First-principles data

Formula; Space group; Case; experiment; Method; Remark; Result
InSbO₃; R3m; at 6 GPa; -; DD-PBE0; -; calculated Eg^dir 5.510 eV
C15 LaNi2; Fd-3m; -; -; PBEsol; -; frequency of the lowest Γ-point optical mode (negative values denote imaginary frequencies) 104.2 cm⁻¹
CoSnSb; F-43m; -; -; N12; without LO-TO splitting; highest phonon wavenumber at q = 0 (without LO–TO splitting) 176 cm⁻¹
CrB3; R-3m; -; -; SG4; -; electronic DOS in a window of about ±0.2 eV centered on the Fermi energy 0.212 states/eV per atom
ScHfMo₄; F-43m; at 5 GPa; -; r²SCAN; -; frequency of the lowest Γ-point optical mode (negative values denote imaginary frequencies) 144.5 cm⁻¹
Y₄CNS₂; P2/m; -; -; PBEsol; -; bulk modulus K 122 GPa
TiSn2C3; P63mc; -; -; PET-MAD-S 1.6+D3(BJ) (machine-learned potential); -; "frequency of the lowest Γ-point optical mode (negative values denote imaginary frequencies) 48.97 cm⁻¹; direction-averaged lattice contribution to the thermal conductivity at 300 K 71.40 W/(m·K); lattice contribution to the thermal conductivity normal to the c axis at 300 K 87.42 W/(m·K); lattice thermal conductivity κL along c at 300 K 39.34 W/(m·K); κl,avg (300 K, no isotope scattering) 98.54 W/(m·K)"
Ag2In2SeS3; C2; +0.5% biaxial strain in the (001) plane; -; r²SCAN; -; volume 25 Å³ per atom
TlScF₆; R-3; at 15 GPa; -; AM05; -; calculated Eg^dir 4.283 eV
Hf2W3; R-3m; -; -; optB88-vdW; -; electronic DOS in a window of about ±0.2 eV centered on the Fermi energy 0.932 states/eV per atom
BaSrBi₁₀; C2/m; -; -; HSE06; -; "electronic DOS in a window of about ±0.4 eV centered on the Fermi energy 0.443 states/eV per atom; mixing enthalpy with respect to Immm BaBi₅ and Immm SrBi₅ -1.119 meV/atom"
Mg₂Zn₅STe₆; R3m; -; -; r²SCAN; -; hole eff. mass (directional harmonic avg.) 0.351 mₑ
GaPV₂O₈; C2/m; on the lattice of AlGaV2O8; -; r²SCAN; -; frequency of the lowest Γ-point optical mode (negative values denote imaginary frequencies) 131.2 cm⁻¹
CH₄; I-43m; at 2 GPa; -; r2SCAN+D3(BJ); -; frequency of the lowest Γ-point optical mode (negative values denote imaginary frequencies) 269.4 cm⁻¹
ZnS; P6₂22; -; ZnS (sphalerite, F-43m): band gap 3.6 eV (at Γ); evGW@r2SCAN; -; calculated energy band gap 3.0 eV
K₂PtC₂; P-3m1; -; -; rMS-RPBEl; -; formation enthalpy -0.1 eV per atom